Simulation summary

## bare W(110), O atom (bonded to Ru) of intact adsorbed RuO4, coverage 0.88 per nm²
PBEsol ΔSCF on r²SCAN+rVV10 geometries results
remark: its lab check passed, but had no case like this; partly dissociated, with a bond stretched by over 18%; at best metastable, as a reacted form is lower; a charge-transfer final state, so the main line may lie higher
binding energy Eb of the oxygen 1s level with respect to the Fermi energy after calibration to one experimental line: 530.20 eV

## surface-hydroxylated m-HfO2(-111) (2.3 OH_t and 2.3 OH_br per nm²), surface O atom (bonded to 3 Hf, and to Hf of the adsorbate; 1.5 Å below the adsorbate-free surface's top heavy atom) beside the adsorbed product of the step O-H* + HfCl4 → O-HfCl3* + HCl, coverage 0.76 × 10¹⁴ cm⁻²
r²SCAN ΔSCF on r²SCAN+rVV10 geometries results
remark: its lab check passed, but had no case like this; the product may have lower forms
O 1s BE (vs. E_vac of the adsorbate-free surface, one-point calibration to experiment): 535.16 eV
O 1s chemical shift referenced to the substrate's own O 1s line: -0.05 eV
initial-state contribution to the O 1s core-level shift relative to the substrate peak: -0.09 eV
final-state term of ΔEB(O 1s) relative to the substrate peak: 0.04 eV

## OH-terminated MgO(111) with a bridging OH density of 13.1 nm⁻², O atom (bonded to O and 3 Mg of the surface) of reacted atomic O (turned into HO2 (with OH from the slab, on Mg)), coverage 1.09 × 10¹⁴ cm⁻²
HSE06 ΔSCF on r²SCAN+rVV10 geometries results
remark: other products may be lower; less sure, as electrons probably drifted into a level that the hole pulls down
O 1s BE (vs. E_vac of the adsorbate-free surface, one-point calibration to experiment): 534.96 eV
O 1s chemical shift referenced to the substrate's own O 1s line: 2.88 eV

## uncovered (0001) face of ruthenium, O atom (bonded to C and Hf) of intact adsorbed Hf(OMe)4, coverage 0.99 × 10¹⁴ cm⁻²
r²SCAN ΔSCF on r²SCAN+rVV10 geometries results
remark: its lab check passed, but had no case like this; the hole is probably overscreened in this small cell
binding energy Eb of the oxygen 1s level with respect to the Fermi energy after calibration to one experimental line: 531.32 eV

## silanol-terminated SiO2 (α-cristobalite, (101) face) with 4.9 single ≡Si–OH sites per nm², surface O atom (bonded to Si, and to Al of the adsorbate; 0.3 Å below the adsorbate-free surface's top heavy atom) beside the adsorbed product of the step O-H* + AlEt3 → O-AlEt2* + C2H6, coverage 0.61 × 10¹⁴ cm⁻²
PBEsol ΔSCF on r²SCAN+rVV10 geometries results
remark: its lab check passed, but had no case like this; the product may have lower forms
O 1s BE (vs. E_vac of the adsorbate-free surface, one-point calibration to experiment): 536.51 eV
O 1s chemical shift referenced to the substrate's own O 1s line: -1.43 eV

## surface-hydroxylated anatase TiO2(001) (4.7 OH_t/nm²), surface O atom (bonded to Ti, and to Hf of the adsorbate; 0.2 Å below the adsorbate-free surface's top heavy atom) beside the adsorbed product of the step O-H* + HfCl4 → O-HfCl3* + HCl, coverage 0.78 × 10¹⁴ cm⁻²
r²SCAN ΔSCF on r²SCAN+rVV10 geometries results
remark: its lab check passed, but had no case like this; the real surface's full reconstruction is left out; the product may have lower forms
O 1s BE (vs. E_vac of the adsorbate-free surface, one-point calibration to experiment): 535.67 eV
O 1s chemical shift referenced to the substrate's own O 1s line: 0.02 eV
initial-state contribution to the O 1s core-level shift relative to the substrate peak: -0.39 eV
final-state term of ΔEB(O 1s) relative to the substrate peak: 0.41 eV

## clean RuAl(110), O atom (bonded to H and C, and to Ru of the surface) of intact adsorbed HCOOH, coverage 1.00 × 10¹⁴ cm⁻²
PBEsol ΔSCF on r²SCAN+rVV10 geometries results
remark: its lab check passed, but had no case like this; at best metastable, as a reacted form is lower
binding energy Eb of the oxygen 1s level with respect to the Fermi energy after calibration to one experimental line: 533.40 eV

## bare Si(100) p(2×2) surface with tilted dimers, O atom (in C5MoO5; bonded to C; O-C 1.15 Å; one of 3 alike) of reacted Mo(CO)6 (split into C5MoO5 (on Si) and CO (on Si)), coverage 0.85 × 10¹⁴ cm⁻²
HSE06 ΔSCF on r²SCAN+rVV10 geometries results
remark: its lab check passed, but had no case like this; other products may be lower
O 1s BE (vs. E_vac of the adsorbate-free surface, one-point calibration to experiment): 538.37 eV

## amorphous Ta2O5 sandwiched between TiN(001) electrodes with 5.2 additional O atoms/nm², O atom (bonded to 3 Ta at 1.98 to 2.18 Å; 4.8 Å into the amorphous Ta2O5 from the electrode's outer plane) in a stack
r²SCAN ΔSCF results
remark: atoms' shifts narrowly missed their lab check; one small model of the interface; the oxide's binding energies are probably too high
binding energy of the oxygen 1s core level from the Fermi energy, calibrated using one experimental line: 530.57 eV

## hydroxylated α-Al2O3 (0001) facet with bridge-bonded OH at a surface concentration of 15.3/nm², O atom (in C3H7AlO; bonded to C and Al) of the adsorbed product of the step O-H* + O-AlMe(OiPr)* → (O)2Al(OiPr)* + CH4 (earlier: AlMe2(OiPr) monomer binds at O-H and loses Me as CH4), coverage 0.73 × 10¹⁴ cm⁻²
HSE06 ΔSCF on r²SCAN+rVV10 geometries results
remark: its lab check passed, but had no case like this; the product may have lower forms
O 1s BE (vs. E_vac of the adsorbate-free surface, one-point calibration to experiment): 535.35 eV
O 1s chemical shift referenced to the substrate's own O 1s line: 1.20 eV

## clean NiAl(110), O atom (bonded to H and O) of intact adsorbed H2O2, coverage 1.08 × 10¹⁴ cm⁻²
r²SCAN ΔSCF on r²SCAN+rVV10 geometries results
remark: its lab check passed, but had no case like this; at best metastable, as a reacted form is lower
binding energy Eb of the oxygen 1s level with respect to the Fermi energy after calibration to one experimental line: 531.65 eV

## InGaZnO4 (amorphous, 6.9 surface OH per nm²), O atom (in ClMoO2; bonded to Mo; accepting an H bond from O; one of 2 alike) of the adsorbed product of the step O-H* + MoO2Cl2 → O-MoO2Cl* + HCl, coverage 0.86 × 10¹⁴ cm⁻²
r²SCAN ΔSCF on r²SCAN+rVV10 geometries results
remark: its lab check passed, but had no case like this; one small patch, and a learned potential made the glass; the surface is metastable, as it has a lower form; the product may have lower forms; less sure, as electrons probably drifted into a level that the hole pulls down
O 1s BE (vs. E_vac of the adsorbate-free surface, one-point calibration to experiment): 535.91 eV
O 1s chemical shift referenced to the substrate's own O 1s line: 1.36 eV
final-state term of ΔEB(O 1s) relative to the substrate peak: 0.09 eV